## Ti₂W₃Si₂C₇ in R3m, #160
PET-OMat-S (machine-learned potential) results
formation enthalpy: 0.2 eV atom⁻¹

## Zn₆NAsBi₂ in Fm3̄m, #225
HSE06 results
remark: doubtful: it includes the strain energy of another functional's geometry
formation enthalpy: 0.2 eV atom⁻¹

## PbY₄PTe₂ in Imma, #74
HSE06 results
formation enthalpy: -1.4 eV atom⁻¹

## Tl₄Hg₂SeO in P2/m, #10
r2SCAN results
remark: doubtful: it relaxed to a cell whose proportions differ from the given one's by over 8%
formation enthalpy: -0.4 eV atom⁻¹

## Cd2Al in Immm
r2SCAN results
formation enthalpy: 0.1 eV atom⁻¹

## Zn₄PbSe₅ in I4/mmm, #139
PBEsol results
formation enthalpy: -0.3 eV atom⁻¹

## CoRu₂Mo in Cmcm, #63
r2SCAN results
remark: doubtful: it includes the strain energy of another functional's geometry
formation enthalpy: 0.0 eV atom⁻¹

## CuAsTe3 in Cmc21
HSE06 results
formation enthalpy: 0.0 eV atom⁻¹

## TaV2C2 in Immm
r2SCAN results
formation enthalpy: -0.7 eV atom⁻¹

## La₃CP in Cmcm, #63
optB88-vdW results
remark: doubtful: it includes the strain energy of another functional's geometry
formation enthalpy: -0.7 eV atom⁻¹

## Hf₃WS₄Se₄ in Cm, #8, Cm-type order, 33% pairs of dissimilar atoms
PBEsol results
formation enthalpy: -1.2 eV atom⁻¹

## Sc3IrRhPb in I4/mmm
optB88-vdW results
remark: doubtful: it includes the strain energy of another functional's geometry
formation enthalpy: -0.9 eV atom⁻¹

## PdTa in P4/nmm, #129
r2SCAN results
formation enthalpy: -0.4 eV atom⁻¹

## Mo₃AsP₂ in R32, #155, R32-type order, 42% pairs of dissimilar atoms
WC results
remark: doubtful: it includes the strain energy of another functional's geometry
formation enthalpy: -0.5 eV atom⁻¹

## TiTaC in R3m, #160
r2SCAN results
formation enthalpy: -0.7 eV atom⁻¹

## CaK₂Cl₄ in I4/mmm, #139
r2SCAN results
formation enthalpy: -2.4 eV atom⁻¹

## InAg₂Sc₃ in P4/mmm, #123
r2SCAN results
formation enthalpy: -0.4 eV atom⁻¹

## LuBiK2F8 in P4/mmm
BEEF-vdW results
remark: doubtful: it includes the strain energy of another functional's geometry
formation enthalpy: -3.2 eV atom⁻¹

## NiSrBr₆ in R3̄, #148
PBEsol results
formation enthalpy: -1.0 eV atom⁻¹

## Pb₃Rh₄HfLa₂ in P4̄m2, #115
PET-MAD-S 1.6 (machine-learned potential) results
formation enthalpy: -0.6 eV atom⁻¹

## Ba₂OPo in P4/nmm, #129
r2SCAN results
formation enthalpy: -2.4 eV atom⁻¹

## CrW₃O₁₂ in I4mm, #107
PBEsol results
formation enthalpy: -2.0 eV atom⁻¹

## Pt₄Co₃Fe₃ in P3m1, #156
HSE06 results
formation enthalpy: -0.2 eV atom⁻¹

## GaPtLaSi in Cmcm, #63
r2SCAN results
formation enthalpy: -1.1 eV atom⁻¹

## Al₅Ir₄Ge in Cmmm, #65
LAK results
remark: doubtful: it includes the strain energy of another functional's geometry
formation enthalpy: -0.6 eV atom⁻¹

## Cs₂SiF₆ in Fm3̄m, #225
LDA results
formation enthalpy: -3.4 eV atom⁻¹
expt.: formation enthalpy -2801 kJ/mol (298 K)

## Bi₂LuLi₃ in P3̄m1, #164
r²SCAN-L results
remark: doubtful: it includes the strain energy of another functional's geometry
formation enthalpy: -0.7 eV atom⁻¹

## W₅Ta₄Cu in P4/mmm, #123
LAK results
remark: doubtful: it includes the strain energy of another functional's geometry
formation enthalpy: 0.1 eV atom⁻¹

## ZnAuNi₂ in I4/mmm, #139
r2SCAN results
formation enthalpy: -0.1 eV atom⁻¹

## monoclinic TaBiBa₂O₆
MS2 results
remark: doubtful: it includes the strain energy of another functional's geometry
formation enthalpy: -2.7 eV atom⁻¹

## SnCs₂ClBr₅ in I4mm, #107
PET-OMat-S (machine-learned potential) results
formation enthalpy: -1.5 eV atom⁻¹

## NiPtFe₃Cr in Pm, #6
PBEsol results
remark: doubtful
formation enthalpy: 0.0 eV atom⁻¹